Simulation summary

r²SCAN+SOC run on LaCu₂Zn₄ (space group I4/mmm, #139) finished: density of states within about 0.4 eV of the Fermi energy = 0.292 states/eV per atom
hybrid DFT (HSE06) run on In₃GaS₄Te₂ (space group Cm, #8) finished: density of states within about 0.4 eV of the Fermi energy = 0.024 states/eV per atom
DFT (r2SCAN) run on GdPd₂Si (space group Pnma, #62) finished: longitudinal wave velocity of the polycrystalline aggregate = 4.595 km/s, shear sound speed (polycrystalline) = 2.281 km/s, Debye temperature (elastic) = 291.8 K
DFT (r2SCAN) run on Sr₂HfZrO₆ (space group P4/m, #83) finished: strong optical absorption onset E_onset at 10 μm⁻¹ = 4.902 eV, R(589 nm) = 12.25 %, real refractive index (589 nm) = 2.077, imaginary refractive index (589 nm) = 0.000, real refractive index (193 nm) = 2.432, imaginary refractive index (193 nm) = 0.811
HSE03 run on Sc6Rh5Ge (space group Immm), (001) surface, 13.7 Å film finished: calculated electronic band gap = 0.0 eV
hybrid DFT (HSE06) run on Y2CdGe2 (space group P4/mbm), Zn substituting for Cd, 1 in 6 finished: substitutional energy = 0.1 eV
DFT (r2SCAN) run on Zn2Si3O8 (space group C2/m), neutral Si interstitial, 26-atom cell, from the pure elements (remark: doubtful: it includes the strain energy of another functional's geometry) finished: formation energy = 4.2 eV
DFT-PBEsol run on Sn₂HgO₂Cl₂ (space group C2/m, #12) finished: Debye temperature (elastic) = 167.7 K
DFT (r2SCAN) run on NaLiMgZrSe4 (space group P2/m) finished: mean atomic volume = 22 Å3/atom
PET-MAD-S 1.6 (machine-learned potential) run on Ti₂VSi₂Ge (space group Cmmm, #65) (remark: without LO-TO splitting) finished: ω_max(Γ) = 371 cm-1
hybrid DFT (HSE06) run on KLaTa₂O₆ (space group Fm3̄m, #225), Ca_K center, 1 out of 4 finished: substitutional energy = 0.1 eV
DFT (r2SCAN) run on Ni₆Co₂CuIn₆ (space group R3̄, #148) finished: density of states within about 0.4 eV of the Fermi energy = 0.579 states/eV per atom, spin polarization near EF = -20.23 %, largest atomic spin magnetic moment = 2.091 μ_B, mixing energy relative to Ni₂CuIn₂ and Ni₂CoIn₂ in the P3̄m1 structure = -3.392 meV/atom
r²SCAN+rVV10 run on TiIr₂In (space group P4/mmm, #123), (110) face, 10.5 Å thin film finished: surface energy γ = 2.2 J m⁻²
MS1 run on Pd (space group R-3m), (0001) surface, 6.8 Å film finished: density of states within about 0.2 eV of the Fermi energy = 1.938 states/eV per atom
DFT (r2SCAN) run on Ni₄CoAu₂In₃ (space group Pm, #6) finished: theoretical density = 10.59 g/cc, average nearest-neighbor distance ⟨dNN⟩ = 2.538 angstrom, cell length a = 5.133 angstrom, length of lattice vector b = 4.074 angstrom, length of lattice vector c = 7.766 angstrom, conventional-cell β = 94.91 °
r²SCAN+SOC run on Ag₁₂InSn₃ (space group P4/mmm, #123), neutral Snᵢ center, 32-atom cell, chemical potentials of the pure elements (remark: doubtful: it includes the strain energy of another functional's geometry) finished: formation energy = 2.9 eV